compound; symmetry; system; functional; bond length H-Al (at the defect) [Å]; net spin moment [μB]
α-aluminum oxide; R-3c; Hᵢ–Zr_Al, charge state -1, C3 symmetry; r²SCAN; 1.688; 1